DFT results

[r²SCAN] interstitial H near the interface of SiO2 on relaxed Si0.25Ge0.75(001), 0.6 Å into the Si0.25Ge0.75 from interface 2, bonded to 2 Si at charge +1, bonded to 1 Si at charge -1 (remark: one site in one model; its rebonding leaves an atom further out short of a bond; the same calculation in HSE06 missed its lab check): defect transition level (+1/-1) above EV of Si0.25Ge0.75 = 0.06 eV
[DD-PBE0 on HSE06 geometries] Si2N2O in Cmc21, C on N's site next to C on N's site, charge 0, spin 1, about C1 symmetry, nucleus: Si with 1 O at 1.63 Å, 2 N at 1.72 to 1.73 Å and 1 C at 1.80 Å, 3.55 Å from the atom with the most spin (remark: the isotropic part lacks core polarization): ²⁹Si a_iso = 19.9 MHz, A_dip(²⁹Si) (A∥ = A_iso + 2A_dip) = -0.73 MHz
[r²SCAN] non-crystalline In-Ga oxide of metal composition In:Ga = 1:5, Ga atom (bonded to 5 O; 2.79 Å from the defect) at interstitial H (charge -1; as a hydroxyl; nearest metals Ga at 2.3 Å, Ga at 2.8 Å, Ga at 2.8 Å, Ga at 2.8 Å and Ga at 3.2 Å) (remark: such values missed their lab check; a learned potential made the glass; the structure isn't a minimum in HSE06; metals trap two of the electrons, and in HSE06 such forms are almost never as stable as charge +1): ⁷¹Ga quadrupole coupling C_Q (eQV_zz/h) = -9.9 MHz, EFG asymmetry parameter η = 0.63
[PBE0-D3(BJ)//ωB97X-D3(BJ)] the gas-phase reaction Hf(CH3)2Cp2 + Si(OH)3(Si(OH)3) → Hf(Si(OH)3)(CH3)2Cp + Si(OH)3(cyclo[CHCHCHCHCH]), second reactant: a molecular model of an oxygen vacancy, which is an Si-Si bond; surface modeled: silica (remark: not checked against measurements; the new group bends back onto the metal, which a surface may not allow): enthalpy change from reactants to products at 298 K = 158.3 kJ mol⁻¹